DFT results

## P42/nmc tetragonal Hf0.5Zr0.5O2:(Gd,F), Gd on 3.12% of cation sites, F on 1.56% of anion sites, fully relaxed, single Zr16Hf15GdO63F SQS
r²SCAN+rVV10 results
remark: this method missed its lab check
energy relative to the polar orthorhombic Pca2_1 phase: 51.8 meV per formula unit

## InGaZnO4 (amorphous), O atom (bonded to 2 In, 1 Ga and 1 Zn; 2.95 Å from the defect) at an O vacancy holding one H (charge -1; as H on metal; the missing O was bonded to 3 In and 1 Ga; nearest metals In at 2.1 Å, In at 2.3 Å, Ga at 2.4 Å, In at 2.6 Å and Ga at 3.7 Å)
r²SCAN results
remark: such values missed their lab check; a learned potential made the glass; metals trap two of the electrons, and in HSE06 such forms are almost never as stable as charge +1
¹⁷O quadrupolar coupling constant C_Q: 3.78 MHz
asymmetry parameter η of the electric field gradient tensor: 0.74